DFT results

crystal  symmetry  method  range-separation parameter [Å⁻¹]
orthorhombic SrCaHf2O6  Pmc21  a fit to the RPA's screening (on r²SCAN's bands)  1.44
tetragonal SrAl2ThO6  P4/nbm  a fit to the RPA's screening (on r²SCAN's bands)  1.49
trigonal B14As3P11  P3m1  a fit to the RPA's screening (on r²SCAN's bands)  1.39
rhombohedral HfTiRu4Ge2  R-3m  a fit to the RPA's screening (on r²SCAN's bands)  1.56